cleavage of the Si–N bond of the silicon nitride cluster model Si(NH2)2F-NHSiH3 by NH3 in aqueous solution, 3 additional explicit H₂O, etchant at 1 mol L⁻¹, associative reaction path / ωB97M-V/C-PCM//B3LYP-D4 (remark: this method missed its lab check) / ΔG(separated reactants → adduct Int4) at 25 °C: 84.2 kJ mol⁻¹ / G_rel (TS5, H transfer, 25 °C, zero at separated reactants): 81.6 kJ mol⁻¹ / relative free energy ΔG of the adduct IM5 at 25 °C (separated reactants taken as zero): 74.9 kJ mol⁻¹ / ΔG(TS6, Si–N cleavage) vs. separated reactants at 25 °C: 81.8 kJ mol⁻¹ / relative Gibbs energy of the post-reaction complex (25 °C, separated reactants as zero): 7.6 kJ mol⁻¹
elementary step CCHCHC(C)CHC* + * → CCHCHCCHC* + C* on Rh(111) / rev-vdW-DF2 (remark: not checked against measurements) / reaction energy with each species adsorbed separately: 0.17 eV
Mo(110) with half a monolayer of O adsorbed at three-fold hollows in a (2×1) pattern, surface Mo atom (bonded to O and 10 Mo, and to C of the adsorbate; 1.1 Å below the adsorbate-free surface's top heavy atom) beside intact adsorbed HfCp2Me2, adsorbed at an areal density of 0.89/nm² / PBEsol ΔSCF on r2SCAN+rVV10 geometries (remark: its lab check passed, but had no case like this; at best metastable, as a reacted form is lower) / binding energy of the Mo 3d5/2 photoemission line (zero at the Fermi level, calibrated using one measured line): 228.08 eV / binding energy offset of the molybdenum 3d5/2 photoemission peak from the substrate's own peak: 0.18 eV
the reaction CCCHCHO* → CCCHCO* + H* on Cu(111) / harmonic transition-state theory on rev-vdW-DF2 (remark: this method missed its lab check on barriers) / log10 of the forward rate constant in s⁻¹ at 200 °C: 3.3 / log10 of the forward rate constant in s⁻¹ at 300 °C: 5.1 / log10 of the forward rate constant in s⁻¹ at 400 °C: 6.4 / log10 of the reverse reaction rate per site in s⁻¹ at unit coverages and 300 °C: 11.2
WP2 (space group C2/m), r2SCAN structure, axes b < c < a / r2SCAN+SOC + Boltzmann transport with a constant mean free path (remark: the same calculation in r2SCAN missed its lab check; so anisotropic that a polycrystal's value can lie far from the mean) / apparent carrier density 1/(e·abs(⟨R_H⟩)) at 295 K: 1.38 ×10²² cm⁻³ / μ_Hall/ℓ (T = 295 K, MFP ℓ in nm): 1.56 cm² V⁻¹ s⁻¹
the reaction Al(CH3)* + H* → Al* + CH4* on Al/Co-terminated CoAl(110) / rev-vdW-DF2 (remark: a lower path, on which other bonds change too, may exist) / stretched Al-C bond length in the TS geometry (bond breaking): 2.16 Å / C···H distance in the TS geometry (bond making): 1.42 Å / absolute value of the transition-state imaginary frequency, frozen slab: 1320 cm^-1 / net charge on the adsorbate at the saddle point (Bader partitioning): 0.83 e / ΔE_ZPE‡ for the forward reaction: -0.02 eV
gas-phase reaction Mo(NtBu)2(StBu)2 + SiH4 → Mo(NtBu)2H(StBu) + SiH3(StBu) / r2SCAN-D4//PBE0-D3(BJ) (remark: not checked against measurements) / ΔH_rxn at 298 K: 66.9 kJ mol⁻¹
hydroxylated α-Al2O3(0001), with 15.3 bridging OH per nm², band of the Al-O stretch of OH bonded to two Al (one mode per cell) at the reacting site after the step O-H* + MoCl5 → O-MoCl4* + HCl, 1.4 nm² cell / GGA-PBEsol (remark: such values missed their lab check in r2SCAN+rVV10; the product may have lower forms; less sure, as it couples to atoms that were held) / vibrational frequency in the harmonic approximation: 695 cm^-1
amorphous In-Ga-Zn-O (In:Ga:Zn = 1:3:2), O atom (bonded to 1 In, 1 Ga and 1 Zn at 1.83 to 2.09 Å), pristine, quenched model 3 / HSE06 on r2SCAN geometries (remark: such values missed their lab check; a learned potential made the glass) / nuclear quadrupole coupling constant C_Q of ¹⁷O: 5.47 MHz
CH3C(C)CH3* → CH3C(C)CH2* + H* on Ni(111) / r2SCAN+rVV10//rev-vdW-DF2 (remark: the same calculation in rev-vdW-DF2 missed its lab check) / intrinsic activation energy of the surface step, from the adsorbed reactant: 0.86 eV
NH3 adsorbed on bare Pd(111), coverage 0.95 per nm², intact / vdW-DF2 / shortest adsorbate–surface N–Pd distance: 2.24 Å
wurtzite-structure AlN with 8.33% of its cation sites occupied by Y, (0001) film, ε_xx = ε_yy = +3%, single SQS cell (Al44Y4N48), single ferroelectric domain / GGA-PBEsol (remark: not checked against measurements) / stiffness tensor element c11: 294 GPa / stiffness tensor element c12: 104 GPa / stiffness tensor element c13: 109 GPa / stiffness tensor element c33: 230 GPa / stiffness tensor element c44: 113 GPa